Formula; Case; Method; Remark; Result
4H-SiC(0001), otherwise H-terminated; reaction SiCl2(g) + CH3* → CH2(SiHCl2)* (insertion in a surface bond) at a surface Si atom, H on an adjacent Si, 0.98 nm² surface cell; transition-state theory on rev-vdW-DF2//r2SCAN+rVV10; not checked against measurements; "log10 of the number of barrier crossings per second per free site from the gas at 1 Torr, 1100 °C -4.2; log10 of the number of barrier crossings per second per free site from the gas at 1 Torr, 1350 °C -3.2; log10 of the number of barrier crossings per second per free site from the gas at 1 Torr, 1600 °C -2.4"
OH-covered amorphous SiO₂ (4.1 nm⁻²); "etch step (*O)SiF3 + H2O(g) → *OH + SiF3(OH)(g) (H2O breaking the last Si-O back bond; once the site has reacted with 1 HF), starting geometry around one Si atom: Si-F bonds of 1.56, 1.57 and 1.57 Å, Si-O bond of 1.59 Å, in a cell of 1.45 nm²"; transition-state theory on r2SCAN+rVV10; "this method missed its lab check on barriers; a higher saddle may lie on the way; one patch of a glass that a learned potential made; one site of one small amorphous model; the surface is metastable, as it has a lower form"; "common logarithm of the reaction frequency per free site in s⁻¹ at 250 °C, gas supplied at 1 Torr -1.4; common logarithm of the reaction frequency per free site in s⁻¹ at 600 °C, gas supplied at 1 Torr -0.1; log10(k/s⁻¹) from the adsorbed state at 25 °C -5.7; log10(k/s⁻¹) from the adsorbed state at 250 °C 1.9; log10(k/s⁻¹) from the adsorbed state at 600 °C 6.0"
Si₀.₅Ge₀.₅ (001) 2x1, clean, fully strained to Si, in-plane strain −2.0%; reaction SiH4(g) → SiH3* + H* (dissociative adsorption) at the two atoms of one dimer (bare Si and bare Si), 2.36 nm² simulation cell; transition-state theory on HSE06-D3(BJ)//r2SCAN+rVV10; "r2SCAN+rVV10 missed its lab check on barriers; one random arrangement of the alloy"; "log10 of the number of barrier crossings per second per free site from the gas at 1 Torr, 400 °C 3.4; log10 of the number of barrier crossings per second per free site from the gas at 1 Torr, 600 °C 3.4; log10 of the number of barrier crossings per second per free site from the gas at 1 Torr, 800 °C 3.4; log10 of the number of barrier crossings per second per free site from the gas at 1 Torr, 1000 °C 3.4; log10(k/s⁻¹) from the adsorbed state at 400 °C 8.7; log10(k/s⁻¹) from the adsorbed state at 600 °C 9.6"
amorphous InGaZnO4 with 6.9 OH per nm²; reaction O-H* + SiCl4 → O-SiCl3* + HCl (first ligand exchange), 1.16 nm² cell; transition-state theory on rev-vdW-DF2//r2SCAN+rVV10; "r2SCAN+rVV10 missed its lab check on barriers; a higher saddle may lie on the way; one patch of a glass that a learned potential made"; "log10 of the number of barrier crossings per second per free site from the gas at 1 Torr and 400 °C 4.3; log10(k/s⁻¹) from the adsorbed state at 100 °C 9.1; log10(k/s⁻¹) from the adsorbed state at 200 °C 10.1; log10(k/s⁻¹) from the adsorbed state at 300 °C 10.8; log10(k/s⁻¹) from the adsorbed state at 400 °C 11.2"
Ge(110):H (1 H per top Ge); etch step (*Ge)(*GeH)2GeF + HCl(g) → (*Ge)(*GeH)GeClF + *GeH2 (HCl breaking the Ge-Ge chain bond), lateral cell size: 1.36 nm²; transition-state theory on RPBE//r2SCAN+rVV10; r2SCAN+rVV10 missed its lab check on barriers; "decadic logarithm of the barrier-crossing frequency per vacant site in s⁻¹ from the gas at 1 Torr and 25 °C -30.0; decadic logarithm of the barrier-crossing frequency per vacant site in s⁻¹ from the gas at 1 Torr and 250 °C -15.7; decadic logarithm of the barrier-crossing frequency per vacant site in s⁻¹ from the gas at 1 Torr and 600 °C -8.0"
H-terminated Si(111) except at the reaction site; reaction SiHCl3(g) → SiHCl2* + Cl* (dissociative adsorption) at two neighbouring top atoms (bare Si and bare Si), 1.15 nm² simulation cell; transition-state theory on rev-vdW-DF2//r2SCAN+rVV10; r2SCAN+rVV10 missed its lab check on barriers; "log10 of the number of barrier crossings per second per free site from the gas at 1 Torr, 400 °C 2.8; log10 of the number of barrier crossings per second per free site from the gas at 1 Torr, 600 °C 2.6; log10 of the number of barrier crossings per second per free site from the gas at 1 Torr, 800 °C 2.5; log10 of the number of barrier crossings per second per free site from the gas at 1 Torr, 1000 °C 2.4; log10(k/s⁻¹) from the adsorbed state at 400 °C 11.4; log10(k/s⁻¹) from the adsorbed state at 600 °C 11.5"
β-Si₃N₄(0001) terminated with 6.0 NH₂ and 6.0 NH groups per nm²; "reaction N-Si(SiCl3)Cl2* + NH3 → N-Si(SiCl3)Cl(NH2)* + HCl (co-reactant's ligand exchange; following N-H* + Si2Cl6 → N-Si(SiCl3)Cl2* + HCl; the grafted Si is bonded to one NH of the surface; SiCl3 = trichlorosilyl), 1.50 nm² simulation cell"; transition-state theory on ωB97M-V//r2SCAN+rVV10 with a CCSD(T) cluster correction; "r2SCAN+rVV10 missed its lab check on barriers; the products lie above the transition state; the saddle may be that of another motion"; "log10 of the number of barrier crossings per second per free site from the gas at 1 Torr, 100 °C 0.2; log10 of the number of barrier crossings per second per free site from the gas at 1 Torr, 200 °C 0.7; log10 of the number of barrier crossings per second per free site from the gas at 1 Torr, 300 °C 1.1; log10 of the number of barrier crossings per second per free site from the gas at 1 Torr, 400 °C 1.4; log10(k/s⁻¹) from the adsorbed state at 100 °C 6.9; log10(k/s⁻¹) from the adsorbed state at 200 °C 8.4"
clean GaAs(001)-β2(2×4); "reaction H2S(g) → SH* + H* (dissociative adsorption; SH goes to the Ga atom and H to the As atom) at a threefold atom at the trench's edge and the dimer atom that it bears (bare Ga and bare As), 2.55 nm² simulation cell"; transition-state theory on rev-vdW-DF2//r2SCAN+rVV10; r2SCAN+rVV10 missed its lab check on barriers; "log10 of the number of barrier crossings per second per free site from the gas at 1 Torr, 400 °C 1.8; log10 of the number of barrier crossings per second per free site from the gas at 1 Torr, 550 °C 1.9; log10 of the number of barrier crossings per second per free site from the gas at 1 Torr, 700 °C 2.1; log10(k/s⁻¹) from the adsorbed state at 400 °C 7.8; log10(k/s⁻¹) from the adsorbed state at 550 °C 8.7; log10(k/s⁻¹) from the adsorbed state at 700 °C 9.4"
H-terminated AlN(0001); reaction CH3(g) + H* → CH4(g) (abstraction by a radical) at a surface Al atom, H on 3 of every 4 surface atoms, 1.00 nm² slab cell; transition-state theory on ωB97M-V//r2SCAN+rVV10; r2SCAN+rVV10 missed its lab check on barriers; "log10 of the number of barrier crossings per second per free site from the gas at 1 Torr, 1100 °C 4.5; log10 of the number of barrier crossings per second per free site from the gas at 1 Torr, 1350 °C 4.4; log10 of the number of barrier crossings per second per free site from the gas at 1 Torr, 1600 °C 4.3; log10(k/s⁻¹) from the adsorbed state at 1100 °C 10.5; log10(k/s⁻¹) from the adsorbed state at 1350 °C 10.8; log10(k/s⁻¹) from the adsorbed state at 1600 °C 11.1"
GaN(0001)-2×2, N adatom structure, H-covered; reaction H(g) + H* → H2(g) (abstraction by a radical) at a surface N adatom, 1.05 nm² simulation cell; transition-state theory on rev-vdW-DF2//r2SCAN+rVV10; r2SCAN+rVV10 missed its lab check on barriers; "log10 of the number of barrier crossings per second per free site from the gas at 1 Torr, 700 °C 5.3; log10 of the number of barrier crossings per second per free site from the gas at 1 Torr, 900 °C 5.4; log10 of the number of barrier crossings per second per free site from the gas at 1 Torr, 1100 °C 5.4"
α-Al₂O₃(0001), hydroxylated, 15.3 bridging OH groups/nm²; "reaction O-Hf(NEtMe)3* + H2O → O-Hf(NEtMe)2(OH)* + HNEtMe (co-reactant's ligand exchange; following O-H* + Hf(NEtMe)4 → O-Hf(NEtMe)3* + HNEtMe; the grafted Hf is bonded to one O and two OH of the surface), 1.37 nm² simulation cell"; transition-state theory on rev-vdW-DF2//r2SCAN+rVV10; r2SCAN+rVV10 missed its lab check on barriers; "log10 of the number of barrier crossings per second per free site from the gas at 1 Torr, 100 °C 0.2; log10 of the number of barrier crossings per second per free site from the gas at 1 Torr, 200 °C 0.7; log10 of the number of barrier crossings per second per free site from the gas at 1 Torr, 300 °C 1.1; log10 of the number of barrier crossings per second per free site from the gas at 1 Torr, 400 °C 1.4; log10(k/s⁻¹) from the adsorbed state at 100 °C 2.8; log10(k/s⁻¹) from the adsorbed state at 200 °C 4.9"
bare α-MoO3(010); ligand transfer O* + COF2 → O-COF* + F*, which hands F to a top Mo atom (originally bonded to 6 O), 1.29 nm² cell; transition-state theory on ωB97M-V//r2SCAN+rVV10; "not checked against measurements; the slab may be too thin"; "common logarithm of the reaction frequency per free site in s⁻¹ at 150 °C, gas supplied at 1 Torr -18.2; common logarithm of the reaction frequency per free site in s⁻¹ at 250 °C, gas supplied at 1 Torr -14.5; common logarithm of the reaction frequency per free site in s⁻¹ at 350 °C, gas supplied at 1 Torr -12.0; log10(k/s⁻¹) from the adsorbed state at 150 °C -10.4; log10(k/s⁻¹) from the adsorbed state at 250 °C -6.2; log10(k/s⁻¹) from the adsorbed state at 350 °C -3.4"